| Compound | Symmetry | Functional | Remark | Energy of mixing ΔE_mix (reference states: Ca4Al6O13 and Sr4Al6O13, both in space group I-43m) [meV per atom] |
|---|---|---|---|---|
| Sr2Ca2Al6O13 | Fmm2 | PW91 | doubtful: it includes the strain energy of another functional's geometry | 3.701 |